Simulation summary

formula & symmetry & functional & result \\
\hline
Sr$_2$Ir$_2$Cu & Immm, No. 71 & DFT (r2SCAN) & field gradient Vzz (Ir) 8.59 ×10²¹ V/m²; field gradient's asymmetry (Ir) 0.20 \\
Rb$_6$AuI$_5$ & C2/m, No. 12 & r²SCAN+rVV10 & field gradient Vzz (Au) 0.164 ×10²¹ V/m²; field gradient's asymmetry (Au) 0.84; quadrupole coupling size (Au) 2.17 MHz; highest NQR line (Au) 1.20 MHz \\
AuSn$_4$Sb$_2$ & C2/m, No. 12 & r²SCAN+rVV10 & field gradient Vzz (Au) -10.9 ×10²¹ V/m²; field gradient's asymmetry (Au) 0.47; quadrupole coupling size (Au) 144 MHz; highest NQR line (Au) 74.8 MHz \\
ZrRh$_2$Ir & P4/mmm, No. 123 & DFT (r2SCAN) & field gradient Vzz (Ir) -9.67 ×10²¹ V/m²; field gradient's asymmetry (Ir) 0.00; quadrupole coupling size (Ir) 191 MHz; highest NQR line (Ir) 95.4 MHz \\
skutterudite ThOs$_4$As$_{12}$ & - & DFT (r2SCAN) & field gradient Vzz (Os) 11.0 ×10²¹ V/m²; field gradient's asymmetry (Os) 0.00; quadrupole coupling size (Os) 229 MHz; highest NQR line (Os) 115 MHz \\
Au$_3$SnBi$_3$ & R-3, No. 148 & r²SCAN+rVV10 & field gradient Vzz (Au) 13.9 ×10²¹ V/m²; field gradient's asymmetry (Au) 0.94; quadrupole coupling size (Au) 184 MHz; highest NQR line (Au) 105 MHz \\
Mg6Pt2Au & P-3m1 & DFT (r2SCAN) & field gradient Vzz (Au) 4.25 ×10²¹ V/m²; field gradient's asymmetry (Au) 0.00; quadrupole coupling size (Au) 56.2 MHz; highest NQR line (Au) 28.1 MHz \\
YIr$_2$AlB & Cmcm, No. 63 & DFT (r2SCAN) & field gradient Vzz (Ir) -20.1 ×10²¹ V/m²; field gradient's asymmetry (Ir) 0.09; quadrupole coupling size (Ir) 397 MHz; highest NQR line (Ir) 199 MHz \\
CaYMg & P4/nmm, No. 129 & DFT (r2SCAN) & field gradient Vzz (Mg) 0.00 ×10²¹ V/m² \\
NbIr$_2$Cu & I4/mmm, No. 139 & DFT (r2SCAN) & field gradient Vzz (Ir) 14.6 ×10²¹ V/m²; field gradient's asymmetry (Ir) 0.00 \\
MoPd6Au & P4/mmm & DFT (r2SCAN) & field gradient Vzz (Au) 5.40 ×10²¹ V/m²; field gradient's asymmetry (Au) 0.00 \\
YAuTe$_2$ & Cm, No. 8 & r²SCAN+rVV10 & field gradient Vzz (Au) 30.8 ×10²¹ V/m²; field gradient's asymmetry (Au) 0.15; quadrupole coupling size (Au) 408 MHz; highest NQR line (Au) 205 MHz \\
BaCa3Rh & Pm-3m & DFT (r2SCAN) & field gradient Vzz (Ba) -0.33 ×10²¹ V/m²; field gradient's asymmetry (Ba) 0.00; quadrupole coupling size (Ba) 1.87 MHz; highest NQR line (Ba) 0.933 MHz \\
KCoIrCl$_6$ & C2, No. 5 & r²SCAN+U+rVV10 & field gradient Vzz (Ir) 1.85 ×10²¹ V/m²; field gradient's asymmetry (Ir) 0.01; quadrupole coupling size (Ir) 36.5 MHz; highest NQR line (Ir) 18.2 MHz \\
Nb$_6$MoIr & Amm2, No. 38 & DFT (r2SCAN) & field gradient Vzz (Ir) 3.81 ×10²¹ V/m²; field gradient's asymmetry (Ir) 0.65 \\
Zr$_2$CoAu & P4/mmm, No. 123 & DFT (r2SCAN) & field gradient Vzz (Au) -12.9 ×10²¹ V/m²; field gradient's asymmetry (Au) 0.00; quadrupole coupling size (Au) 171 MHz; highest NQR line (Au) 85.3 MHz \\
Mg$_8$Pd$_2$Au & Immm, No. 71 & DFT (r2SCAN) & field gradient Vzz (Au) 12.0 ×10²¹ V/m²; field gradient's asymmetry (Au) 0.80; quadrupole coupling size (Au) 158 MHz; highest NQR line (Au) 87.0 MHz \\
Sr$_3$Ca$_2$Pt$_2$ & C2/c, No. 15 & DFT (r2SCAN) & field gradient Vzz (Pt) -7.05 ×10²¹ V/m²; field gradient's asymmetry (Pt) 1 \\
Sr$_5$AuZn$_4$ & P4/mmm, No. 123 & DFT (r2SCAN) & field gradient Vzz (Au) -5.79 ×10²¹ V/m²; field gradient's asymmetry (Au) 0.00; quadrupole coupling size (Au) 76.5 MHz; highest NQR line (Au) 38.3 MHz \\
CaLaPtGe$_2$ & C2/m, No. 12 & DFT (r2SCAN) & field gradient Vzz (Pt) 41.2 ×10²¹ V/m²; field gradient's asymmetry (Pt) 0.18 \\
Au$_2$Sn & I4/mmm, No. 139 & DFT (r2SCAN) & field gradient Vzz (Au) -16.4 ×10²¹ V/m²; field gradient's asymmetry (Au) 0.00; quadrupole coupling size (Au) 217 MHz; highest NQR line (Au) 108 MHz \\
Pd$_6$PtCu$_5$ & P2/m, No. 10 & DFT (r2SCAN) & field gradient Vzz (Pt) 1.31 ×10²¹ V/m²; field gradient's asymmetry (Pt) 0.09 \\
Sr2LaIrO6 & C2/m & DFT (r2SCAN) & field gradient Vzz (Ir) 26.3 ×10²¹ V/m²; field gradient's asymmetry (Ir) 0.01; quadrupole coupling size (Ir) 520 MHz; highest NQR line (Ir) 260 MHz \\
Ta2Pt9Al & P4/mmm & DFT (r2SCAN) & field gradient Vzz (Ta) 2.10 ×10²¹ V/m²; quadrupole coupling size (Ta) 161 MHz; highest NQR line (Ta) 34.5 MHz \\